Calculated properties

Formula  Space group  Theory  Shortest distance from Sb to its first shell of neighbours [Å]  Longest distance from Sb to its first shell of neighbours [Å]
monoclinic NbSbO₅  Cc, monoclinic  DFT (PBE)  1.944  2.079
monoclinic Bi₃SbTe₆  Pm, monoclinic  PBE+D3(BJ)  2.982  3.210